| Crystal | Symmetry | Case | Theory | Remark | Result |
|---|---|---|---|---|---|
| Pca2₁ ZrO2 with 3.12% Sr on cation sites, compensated by vacancies on 1.56% of O sites | - | σ = 0, single SQS configuration, Zr31SrO63 | r2SCAN+rVV10 | - | volume per cation 34.15 Å³; average anion off-centring along the polar direction, relative to the fluorite sites 0.281 Å |
| dissociation of adsorbed Al(N(CH3)2)F2 into adsorbed Al(N(CH3)2)F and F on Al/Ir-terminated IrAl(110) | - | - | harmonic transition-state theory on rev-vdW-DF2 | this method missed its lab check on barriers | log10 k_fwd (s⁻¹) at 200 °C 3.6; log10 k_fwd (s⁻¹) at 300 °C 5.3; log10 k_fwd (s⁻¹) at 400 °C 6.5; lg(k_rev/s⁻¹) at 300 °C, site-normalised, unit coverages 10.8; log10 of the reactive sticking coefficient at 300 °C 0.0 |
| gaseous SiH2Br | - | name: bromosilyl radical | ωB97M-V//ωB97X-D3(BJ) | - | Si 3p contribution to the orbital occupied by the extra electron at the optimized anion geometry 56 %; Si 3s contribution to the orbital occupied by the extra electron at the optimized anion geometry 21 %; Br 4p contribution to the orbital occupied by the extra electron at the optimized anion geometry 13 %; H 1s contribution to the orbital occupied by the extra electron at the optimized anion geometry 8 %; r_rms (added-electron orbital, anion at its optimized geometry) 1.9 Å |
| hcp Ru(0001) under a thin melt-quenched Al2O3 layer | - | layer of 49 atoms per nm², mean of 2 samples, 101 Å² surface cell | r2SCAN + Boltzmann transport | this method missed its lab check; a learned potential made the layer | surface diffuseness 1 − p (0 = fully specular) 0.489; (ρ_film − ρ_0)·t/2 for a thick film with two identical surfaces 3.50 μΩ cm nm |
| gaseous In(Me-amd) | - | name: (N,N'-dimethylacetamidinato)indium | ωB97X-D3(BJ) | - | shortest center-to-ligand In-N distance 2.312 Å; largest In–N separation between centre and ligand 2.319 Å; bond angle ∠(N–In–N) 58 degrees |
| monoclinic HfO2 | P21/c | interstitial Au | DD-RSH-CAM | this charge state isn't settled | r_min(Au–O), charge state q = -2 2.29 Å; r_min(Au–O), charge state q = -3 2.29 Å |
| amorphous In-Zn-O with In:Zn = 1:3 | - | interstitial H (charge 0; as H on metal; nearest metals Zn at 1.7 Å, Zn at 2.1 Å, Zn at 2.5 Å, Zn at 2.8 Å and Zn at 3.1 Å) | HSE06 on r2SCAN geometries | not checked against measurements; a learned potential made the glass; the structure isn't a minimum in HSE06; this form is never the stable one in HSE06 | rms width of the whole ESR spectrum from In, Ga and H hyperfine coupling 16.6 mT; standard deviation σ of the entire In, Ga and H hyperfine pattern in ESR after removing the nucleus with the largest contribution 2.6 mT; fractional spin participation ratio in a supercell of approximately 150 atoms 0.043 |
| the gas-phase dissociative ionization e⁻ + PMe2(NEt2) → PMe(NEt2) + CH3⁺ + 2 e⁻ | - | - | PBE0-D3(BJ)//ωB97X-D3(BJ) | not checked against measurements | reaction threshold energy from thermochemistry at 0 K 12.84 eV |
| layered hexagonal (held flat) Ga0.75Sc0.25N with compensating vacancies on 4.17% of the cation sites and compensating vacancies on 4.17% of the N sites | - | σ = 0, single SQS configuration, Ga34Sc12N46 | DFT (LDA) | not checked against measurements | energy difference from the wurtzite phase, E − E_wurtzite 259.4 meV per formula unit |
| the reaction Ru(cymene)(chd)* → Ru(cyclo[C(CH(CH2)(CH3))CHCHC(CH3)CHCH])(chd)* + H* on Ru(10-15) | - | chd: 1,3-cyclohexadiene, cymene: p-cymene | harmonic transition-state theory on rev-vdW-DF2 | this method missed its lab check on barriers | log10 k_fwd (s⁻¹) at 200 °C 6.4; log10 k_fwd (s⁻¹) at 300 °C 7.4; log10 k_fwd (s⁻¹) at 400 °C 8.2; lg(k_rev/s⁻¹) at 300 °C, site-normalised, unit coverages 7.5; log10 of the reactive sticking coefficient at 300 °C 0.0 |
| amorphous SiO2 surface bearing 4.1 OH groups per nm² | - | reaction O-H* + Ru(EtCp)2 → O-Ru(EtCp)* + EtCpH (Ru(EtCp)2 = bis(ethylcyclopentadienyl)ruthenium) at a full inhibitor layer of (dimethylamino)trimethylsilane (bound by SiMe3(NMe2) + H* → SiC3H9* + C2H7N; 2.8 per nm²), at a gas pressure of 10 Pa, in a 1.45 nm² simulation cell | transition-state theory on optB88-vdW//r2SCAN+rVV10 | not checked against measurements; a higher saddle may lie on the way; an unconfirmed saddle; one patch of a glass that a learned potential made; the slab has a lower form; with estimated vibrations | log10 of the net turnover frequency in s⁻¹ at 150 °C, neglecting competing reactions -42.3; log10 of the net turnover frequency in s⁻¹ at 250 °C, neglecting competing reactions -34.9; log10 of the net turnover frequency in s⁻¹ at 350 °C, neglecting competing reactions -29.8 |
| reaction Rh(cyclo[CH2CH2CHCHCH2CHCHCH])(Cp)* → Rh(Cp)* + cyclo[CH2CH2CHCHCH2CHCHCH]* on Rh(211) | - | - | rev-vdW-DF2 | this method puts whole depositions too far uphill | reaction energy for separately adsorbed reactants and products -0.74 eV |
| clean Mo(110) surface | - | surface Mo atom (bonded to 10 Mo, and to Cl of the adsorbate; level with the adsorbate-free surface's top heavy atom; one of 6 alike) beside the adsorbed product of the step MoCl5 → MoCl4* + Cl*, at a coverage of 0.89/nm² | r2SCAN on r2SCAN+rVV10 geometries | the product may have lower forms | net Bader charge of the molybdenum atom in the ground state 0.06 e; final-state partial charge on Mo from Bader analysis, including the charge of the core hole -0.36 e; range (max − min) of Mo 3d5/2 shifts over like atoms in the initial-state approximation 0.27 eV |
| Co(CH2CHCH2)(CO)* → Co(CO)* + CH2CHCH2* on Si-terminated CoSi2(111) | - | - | r2SCAN+rVV10//rev-vdW-DF2 | the same calculation in rev-vdW-DF2 missed its lab check | barrier height from the adsorbed reactant to the transition state 0.70 eV |
| beta-Si3N4 | - | iron-for-silicon substitution, charge 0, spin 2, about Cs symmetry, nucleus: Si with 4 N at 1.73 Å, 3.05 Å from the atom with the most spin | r2SCAN on HSE06 geometries | the ground state is unsure | net spin within the atom's Voronoi cell 0.013 electrons |
| two-atom system of uncharged Ti and As in free space | - | lowest-energy electronic state found | scalar-relativistic r2SCAN | - | HOMO energy at 2 Å -4.49 eV |
| cubic Al2Ca | Fd-3m, #227 | calcium monovacancy | PBEsol + dilute-defect thermodynamics with r2SCAN vibrations | the same calculation in r2SCAN missed its lab check on diffusion in compounds | log10 of the equilibrium defect site fraction (per lattice site) at 400 °C, on-stoichiometry -12.9; log10 of the equilibrium defect concentration per lattice site at 400 °C with 0.2 at.% excess Al -8.6; log10 of the equilibrium defect concentration per lattice site at 400 °C with 0.2 at.% excess Ca -17.6 |
| hexagonal TiB2 | P6/mmm, #191 | vacancy-mediated nickel diffusion, on the Ti sublattice, in a pair with one Ti vacancy | DFT-r2SCAN | - | Bader charge of Ni in the lowest-energy configuration 0.47 e; local magnetic moment on Ni in the most stable configuration 0.48 Bohr magnetons; defect-induced volume change upon relaxation, lowest-energy state -2.8 Å³; shortest Ni-B distance in the lowest-energy state 2.23 Å |
| Sn_W defect in a free-standing 2H-WS2 monolayer | - | - | rev-vdW-DF2 | a lower bound, as the guest's own compounds aren't counted; not checked against measurements | neutral-state formation energy at W-rich chemical potentials, with alpha-phase tin as the Sn source 5.38 eV; neutral-state formation energy at S-rich chemical potentials, with alpha-phase tin as the Sn source 2.89 eV |
| first transition state in the aqueous cleavage of the Si-O bond of SiH3-OSiH3 (a cluster model of hydrogen silsesquioxane) by HF2⁻ | - | 3 further explicit waters, etchant at 1 mol/L, associative path; at this point: Si-F forms and 2 H transfers | ωB97M-V/SMD//B3LYP-D4 | - | bond order (Wiberg) of the Si–O linkage to the departing fragment 0.67; IAO charge on the central Si atom 1.02 e; IAO-derived partial atomic charge on the O being displaced -1.01 e; Wiberg bond index of the forming Si–F bond 0.19 |
| CCHCHCC adsorbed on Al/Ni-terminated NiAl(110) | - | - | optB88-vdW//rev-vdW-DF2 | the same calculation in rev-vdW-DF2 missed its lab check | formation energy ΔE_f with respect to gaseous CH4 and H2 7.34 eV |
| an isolated pair of neutral He and Zn atoms | - | lowest electronic state found, relative to the separate atoms | scalar-relativistic r2SCAN | not checked against measurements | interaction potential at an internuclear distance of 2 Å 0.625 eV; interaction potential at an internuclear distance of 2.2 Å 0.381 eV; interaction potential at an internuclear distance of 2.4 Å 0.231 eV; interaction potential at an internuclear distance of 2.6 Å 0.140 eV; interaction potential at an internuclear distance of 2.8 Å 0.085 eV; interaction potential at an internuclear distance of 3 Å 0.052 eV |
| non-crystalline In–Ga–Zn oxide with [In]:[Ga]:[Zn] = 4:2:3 | - | O atom (bonded to 2 In and 2 Ga at 1.98 to 2.40 Å), defect-free quenched configuration #3 | r2SCAN with semicore states | such values missed their lab check; a learned potential made the glass | C_Q (e²qQ/h) of ¹⁷O -2.52 MHz |
| amorphous SiOCN with 11% H (modelled as Si40O40N18C10H14) | - | reaction Si-O + H2O → Si-OH + H-O of one molecule with one Si-O bond, at one 1.68 Å bond picked for a low transition state, with the attacked Si bonded to 2 O and 2 C, and the leaving O to 2 Si at an angle of 133° to the bond, at the transition state | r2SCAN+rVV10 | the glass is a bond-switching model; the attacked bond doesn't fully break | imaginary wavenumber ν̃‡ with the spectator glass atoms fixed 626 1/cm; distance between the attacked Si and the leaving O 1.91 Å; Si(attacked)–O(molecule) distance 1.82 Å; distance between the O of the molecule and the transferred H 1.32 Å; d(O_leaving–H_transferred) 1.11 Å |
| transition state of the gas-phase reaction Ru(C2H5)Cp(CO) + SiH(OSiH3)3 → RuH(Si(OSiH3)3)(C2H5)Cp(CO) | - | singlet path; second reactant: a molecular model of a hydride; surface modeled: silica | ωB97X-D3(BJ) | - | breaking H–Si bond length 1.47 Å; order of the breaking hydrogen-silicon bond from Mayer analysis 0.93; Ru···H separation in the nascent bond 2.66 Å; forming-bond Ru-H Mayer BO 0.04; Ru···Si separation in the nascent bond 3.45 Å; forming-bond Ru-Si Mayer BO 0.06 |
| a free-standing (110) film of 2 cation layers cut from tetragonal (P42/nmc) Hf0.5Zr0.5O2 | - | indexed on a 3.6 × 3.6 × 5.2 Å cell, Hf and Zr in alternate planes, bare, held to its symmetry | one-shot HSE06 on r2SCAN+rVV10 orbitals and geometries | not checked against measurements; keeps its phase only while its symmetry is held; the k-mesh can miss a band edge | electron affinity (EA) based on the bulk conduction band edge, averaged over the top and bottom surfaces 3.42 eV |
| VOCl3 on an otherwise clean Cu(111) surface | - | undissociated, 1.14 molecules/nm² | rev-vdW-DF2 | the same calculation in r2SCAN+rVV10 missed its lab check | E_ads (negative for stable adsorption) -1.11 eV |
| F/a-Al2O3 at 7.2 F atoms nm⁻² | - | F atom (bonded to Al of the surface) of reacted SiF4 (split into F3Si (on Al, F and O) and F (on Al)), at a coverage of 0.90/nm² | r2SCAN on r2SCAN+rVV10 geometries | one small patch, and a learned potential made the glass; the surface is metastable, as it has a lower form; other products may be lower | net Bader charge of the fluorine atom in the ground state -0.84 e; final-state partial charge on F from Bader analysis, including the charge of the core hole 0.03 e; Bader electrons gained by the adsorbate upon core-hole creation (overestimates the charge transfer) 0.14 |
| BuSH adsorbed on hydroxylated monoclinic ZrO2(-111), with 4.5 bridging OH per nm² | - | coverage 0.75 per nm², reacted: split into C4H9S (on Zr) and H (on O), 1 S-H bond opened | HSE06-D3//r2SCAN+rVV10 | not checked against measurements; other products may be lower | adsorption energy of the reacted state relative to the gas-phase molecule (negative if exothermic) -1.56 eV |
| gas-phase reaction In(NH2)3 → In(NH2)2 + NH2 | - | - | r2SCAN-D4//PBE0-D3(BJ) | not checked against measurements | enthalpy of bond dissociation at 298 K 271.4 kJ mol⁻¹ |
| α-Ge | - | germanium interstitial, minimum-energy configuration at every charge state | DD-r2SCAN | - | (2+/0) transition level above the valence band 0.24 eV; pressure coefficient of the (+2/0) charge transition level with respect to the valence band edge -2 meV/GPa; pressure coefficient of E_C − ε(+2/0) 51 meV/GPa |
| complex between the products CoClI and HCl of the gas-phase CoCl2 + HI protolysis | - | quartet electronic state | ωB97X-D3(BJ) | - | entropy with respect to the infinitely separated reactants (298 K, 1 bar) -103.0 J/(mol K); net charge of the first reactant fragment from Hirshfeld population analysis 0.06 e; sum of atomic spin populations over the first reactant 2.85 |